{"formula": "vacancy-ordered double perovskite rubidium hexachlorozirconate", "xc": "hybrid DFT (HSE06)", "calculated lowest direct band-gap energy E_dir [eV]": 5.008}
{"formula": "SrSbS2I", "sg": "P2_1/m, #11", "case": "(110) surface plane, 16.8 Å film", "xc": "HISS", "remark": "doubtful: the cells may differ in a second way, such as a distortion that only some of them made, so their differences needn't come from the stated change", "calculated lowest direct band-gap energy E_dir [eV]": 3.084}
{"formula": "ThCu2P2", "sg": "P-3m1, #164", "case": "(11-20) surface plane, 4.0 Å film", "xc": "HSE12s", "calculated lowest direct band-gap energy E_dir [eV]": 1.232}
{"formula": "ordered SnS0.25Se1.75", "sg": "Cm, #8", "case": "2D sheet, 2 layers", "xc": "DFT (LDA)", "calculated lowest direct band-gap energy E_dir [eV]": 0.739}
{"formula": "In3Ga2Sb5", "sg": "I-4m2", "case": "(100) surface, 9.0 Å film", "xc": "DFT (r2SCAN)", "calculated lowest direct band-gap energy E_dir [eV]": 0.704}
{"formula": "Ga3Al2P3Sb2", "sg": "R3m, #160", "xc": "HISS+SOC", "calculated lowest direct band-gap energy E_dir [eV]": 0.453}
{"formula": "Ba2HgSb2", "sg": "Cmc21", "case": "(100) surface, 4.9 Å film", "xc": "hybrid DFT (HSE06)", "calculated lowest direct band-gap energy E_dir [eV]": 1.570}
{"formula": "zinc perrhenate", "sg": "P-3m1, #164", "xc": "r²SCAN+D3(BJ)", "calculated lowest direct band-gap energy E_dir [eV]": 4.337}
{"formula": "RbLiO", "sg": "Pnma", "xc": "hybrid DFT (HSE06)", "calculated lowest direct band-gap energy E_dir [eV]": 3.977}
{"formula": "Rb2PtH6", "sg": "Fm-3m, #225", "case": "(110) surface plane, 8.9 Å film", "xc": "sX-LDA", "calculated lowest direct band-gap energy E_dir [eV]": 4.244}
{"formula": "ordered In0.5Ga0.5Sb", "sg": "I-42d, #122", "case": "(110) surface plane, 13.4 Å film", "xc": "MS-PBEl", "calculated lowest direct band-gap energy E_dir [eV]": 0.627, "measured": "bulk In0.5Ga0.5Sb (alloy, F-43m): band gap 0.43 eV"}
{"formula": "half-Heusler TiIrAs", "sg": "F-43m, #216", "xc": "HISS+SOC", "calculated lowest direct band-gap energy E_dir [eV]": 1.665, "hole conductivity effective mass (directional harmonic mean) [mₑ]": 0.370}
{"formula": "LiLuSTe", "sg": "P3m1", "case": "(11-20) surface, 8.2 Å film", "xc": "hybrid DFT (HSE06)", "calculated lowest direct band-gap energy E_dir [eV]": 3.196}
{"formula": "MgCdO2", "sg": "Pmmn", "xc": "hybrid DFT (HSE06)", "calculated lowest direct band-gap energy E_dir [eV]": 3.218}
{"formula": "CaPS3", "sg": "C2/m, #12", "xc": "HSE06+D3(BJ)", "calculated lowest direct band-gap energy E_dir [eV]": 3.626, "median ħω of optical transitions [eV]": 7.386}
{"formula": "Zr2Sn3S7Se3", "sg": "Cm", "xc": "DFT (LDA)", "calculated lowest direct band-gap energy E_dir [eV]": 0.905}